Q: What does LDA give for the (100) BaCuBiAs surface (P4/nmm, No. 129) (film 8.7 angstroms in thickness)?
A: The vacuum work function is 3.88 eV.

Task: estimate the HSE result for the (001) surface of NbNi2 (Cmcm) (11.0 Å film).
Answer: vacuum work function 4.60 eV

Q: What does HSE give for the (101) Ti₅Ru₄Cu surface (P4/m, No. 83) (film 11.1 angstroms in thickness)?
A: The vacuum work function is 3.39 eV.

Q: What does HSE give for a (10-11) thin film of Ti₂Ta (approx. thickness 9 Å, Sc instead of the outermost Ti)?
A: The vacuum work function is 3.74 eV.

Task: estimate the HSE result for the (11-20) surface of Ta4CN3 (P-6m2) (7.4 Å film).
Answer: vacuum work function 4.59 eV

Q: What does r²SCAN give for the (101) NiAuSn₄ surface (P4/mmm, No. 123) (film 11.2 angstroms in thickness)?
A: The vacuum work function is 4.27 eV.

Task: estimate the LDA result for the (100) MgMnP surface (P4/nmm, No. 129) (film 7.4 angstroms in thickness).
Answer: vacuum work function 4.36 eV

Q: What does LDA give for the (110) YSc₂Ir₃ surface (P4/mmm, No. 123) (film 9.2 angstroms in thickness)?
A: The vacuum work function is 3.68 eV.

Task: estimate the r²SCAN result for the (010) FeCo₂B surface (Pnma, No. 62) (film 9.8 angstroms in thickness).
Answer: vacuum work function 4.03 eV

Q: What does GGA-PBEsol give for the (110) surface of TaAu2Cu (P4mm) (10.1 Å film)?
A: The vacuum work function is 4.72 eV.

Task: estimate the optB88-vdW result for the (110) surface of Zr2Pt2AlBi (I-42d) (8.9 Å film).
Answer: vacuum work function 3.73 eV

Task: estimate the GGA-PBEsol result for the (11-20) Ti₆GaN surface (R-3, No. 148) (film 11.5 angstroms in thickness).
Answer: vacuum work function 3.74 eV